At the r²SCAN+rVV10 level, TiCl4 on clean α-Al2O3(1-102) (adsorbed without dissociation, 0.82/nm²) shows a shortest Cl_ads–Al_surf bond distance of 2.26 angstrom, a shortest Ti_ads–O_surf bond distance of 1.93 angstrom and a largest-magnitude change in Ti-Cl bond length on adsorption (signed) of 0.333 angstrom.